Computed values

Compound; Space group; Case; Theory; Result
gas-phase ligand exchange WOF4 + Al(N(CH3)2)3 → WO(N(CH3)2)F3 + Al(N(CH3)2)2F; -; -; ωB97X-D3(BJ); "newly formed W–N bond distance in product 1 1.90 angstrom; MBO(W–N) for the new bond in the first product 1.28; Hirshfeld charge q(W) in the first product 0.88 e; Al-F distance (new bond, second product) 1.66 angstrom; Mayer bond order of the new Al-F bond in the second product 1.05; Hirshfeld charge of the aluminum atom in the second product 0.64 e"
Mo; Im3̄m, cubic; substitutional-interstitial W-N pair (W on the Mo site), 108 atoms in the defect-free supercell; DFT-r2SCAN; W–N separation in the most stable configuration found 4.85 angstrom
product complex of the gas-phase protolysis W((CH3)3CN)2(N(CH3)2)2 + N2H4 → W((CH3)3CN)2(N(CH3)2)(NH2NH) + HN(CH3)2; -; multiplicity = 1; ωB97X-D3(BJ); "W–N distance (bond broken in the reaction) 2.27 angstrom; MBO(W–N) for the bond broken during the reaction 0.45; H–N distance (bond broken in the reaction) 2.30 angstrom; MBO(H–N) for the bond broken during the reaction 0.00; W–N separation for the bond created by the reaction 2.09 angstrom; MBO of the W–N bond that forms in the reaction 0.90"